DFT results

We ran r²SCAN with half a core hole on an O atom (of a hydroxyl; neighbours Zn at 1.93 Å (which has 4 O), In at 2.08 Å (6 O); H at 0.986 Å; 0.99 Å from the defect) at interstitial H (charge +1; as a hydroxyl; nearest metals Zn at 2.5 Å, In at 2.6 Å, Ga at 3.0 Å, In at 3.0 Å and In at 3.2 Å) in am-InGaZnO$_{4}$ (broadening width 1 eV, energies corrected to reproduce the experimental peak in ZnO) (remark: not checked against measurements; a learned potential made the glass; includes a lasting rearrangement of the glass) and found that its O K-edge peak absorption cross section (single peak) is 1.44 Mb.